Calculated properties

compound; space group; method; computed energy band gap [eV]
CrCoPt6; No. 99; r²SCAN+rVV10; 0.0